Al substituting for Ga, with F added, near the a-HfO2/a-InGaZnO4 interface, 2.9 Å into the amorphous InGaZnO4 from interface 1 | HSE06 hybrid DFT (remark: one site in one model; not checked against measurements) | passivation reaction energy (negative if exothermic) exchanging atoms with F2 molecules (Fermi level at mid-gap of amorphous InGaZnO4) -1.69 eV | passivation reaction energy (negative if exothermic) from HF, releasing 1/2 H2 (Fermi level at mid-gap of amorphous InGaZnO4) 1.21 eV
Ge dangling bond backed by Si_2Ge, with added F, in the interface region of SiO2 on a strain-relaxed Si0.75Ge0.25(001) substrate, 0.9 Å into the Si0.75Ge0.25 from interface 1 | r2SCAN meta-GGA (remark: one site in one model; the site was built around H, so may be tight; a lower structure may be missing; not checked against measurements) | passivation reaction energy (negative if exothermic) exchanging atoms with F2 molecules (Fermi level at mid-gap of Si0.75Ge0.25) -4.09 eV | passivation reaction energy (negative if exothermic) from HF, releasing 1/2 H2 (Fermi level at mid-gap of Si0.75Ge0.25) -1.28 eV
oxygen vacancy with incorporated fluorine near the interface between amorphous ZrO2 and the amorphous Al2O3 beneath it, 0.9 Å into the amorphous Al2O3 from interface 1 | HSE06 hybrid DFT (remark: one site in one model; includes a wider rearrangement of the stack; a lower structure may be missing; not checked against measurements) | passivation reaction energy (negative if exothermic) exchanging atoms with F2 molecules (Fermi level at mid-gap of amorphous ZrO2) -4.20 eV | passivation reaction energy (negative if exothermic) from HF, releasing 1/2 H2 (Fermi level at mid-gap of amorphous ZrO2) -1.30 eV
an As vacancy with added 2 F near the interface of Al2O3 on As-terminated In0.5Ga0.5As(001), 1.1 Å into the In0.5Ga0.5As from interface 1, the upper As-terminated (001) face of In0.5Ga0.5As against Al2O3 | HISS (remark: one site in one model; not checked against measurements) | passivation reaction energy (negative if exothermic) exchanging atoms with F2 molecules (Fermi level at mid-gap of In0.5Ga0.5As) -9.96 eV | passivation reaction energy (negative if exothermic) from 2 HF, releasing H2 (Fermi level at mid-gap of In0.5Ga0.5As) -3.88 eV
an O vacancy with added 2 F near the interface of amorphous HfO2 on amorphous SiO2, 2.7 Å into the amorphous HfO2 from interface 1 | r2SCAN meta-GGA (remark: one site in one model; includes a wider rearrangement of the stack; a lower structure may be missing; not checked against measurements) | passivation reaction energy (negative if exothermic) exchanging atoms with F2 molecules (Fermi level at mid-gap of amorphous HfO2) -8.56 eV | passivation reaction energy (negative if exothermic) from 2 HF, releasing H2 (Fermi level at mid-gap of amorphous HfO2) -2.93 eV
V_O + F near the interface of amorphous Al2O3 on beta-Ga2O3(-201), 5.0 Å into the amorphous Al2O3 from interface 1 | HSE06 hybrid DFT (remark: one site in one model; a lower structure may be missing; not checked against measurements) | passivation reaction energy (negative if exothermic) exchanging atoms with F2 molecules (Fermi level at mid-gap of β-Ga2O3) -3.36 eV | passivation reaction energy (negative if exothermic) from HF, releasing 1/2 H2 (Fermi level at mid-gap of β-Ga2O3) -0.46 eV
O-vacancy–2F complex near the interface of a HfO2 overlayer on Ge(001), 0.4 Å into the amorphous HfO2 from interface 1, the upper (001) face of Ge against HfO2 | HSE06 hybrid DFT (remark: one site in one model; includes a wider rearrangement of the stack; not checked against measurements) | passivation reaction energy (negative if exothermic) exchanging atoms with F2 molecules (Fermi level at mid-gap of Ge) -8.61 eV | passivation reaction energy (negative if exothermic) from 2 HF, releasing H2 (Fermi level at mid-gap of Ge) -2.80 eV
oxygen vacancy with incorporated fluorine near the interface between amorphous La2O3 and the amorphous SiO2 beneath it, 1.8 Å into the amorphous La2O3 from interface 1 | HISS (remark: one site in one model; the defect moves or rebonds away from this site; a lower structure may be missing; includes a wider rearrangement of the stack; not checked against measurements) | passivation reaction energy (negative if exothermic) exchanging atoms with F2 molecules (Fermi level at mid-gap of amorphous La2O3) -4.45 eV | passivation reaction energy (negative if exothermic) from HF, releasing 1/2 H2 (Fermi level at mid-gap of amorphous La2O3) -1.41 eV
an N vacancy with added 2 F near the interface of Si3N4 on the polar faces of GaN, 1.2 Å into the amorphous Si3N4 from interface 1, the Ga face, (0001), of GaN against Si3N4 | r2SCAN meta-GGA (remark: one site in one model; not checked against measurements) | passivation reaction energy (negative if exothermic) exchanging atoms with F2 molecules (Fermi level at mid-gap of GaN) -8.80 eV | passivation reaction energy (negative if exothermic) from 2 HF, releasing H2 (Fermi level at mid-gap of GaN) -3.17 eV
V_As–2F complex near the Al2O3/Ga-terminated GaAs(001) interface, 1.7 Å into the GaAs from interface 1, the upper cation-terminated (001) face of GaAs against Al2O3 | r2SCAN meta-GGA (remark: one site in one model; the defect moves or rebonds away from this site; includes a wider rearrangement of the stack; a lower state of another sort isn't counted; not checked against measurements) | passivation reaction energy (negative if exothermic) exchanging atoms with F2 molecules (Fermi level at mid-gap of GaAs) -8.35 eV | passivation reaction energy (negative if exothermic) from 2 HF, releasing H2 (Fermi level at mid-gap of GaAs) -2.71 eV
an O vacancy with added F near the interface of Al2O3 on GaN(0001), 1.1 Å into the amorphous Al2O3 from interface 1, the Ga face, (0001), of GaN against Al2O3 | r2SCAN meta-GGA (remark: one site in one model; includes a wider rearrangement of the stack; a lower structure may be missing; not checked against measurements) | passivation reaction energy (negative if exothermic) exchanging atoms with F2 molecules (Fermi level at mid-gap of GaN) -5.05 eV | passivation reaction energy (negative if exothermic) from HF, releasing 1/2 H2 (Fermi level at mid-gap of GaN) -2.23 eV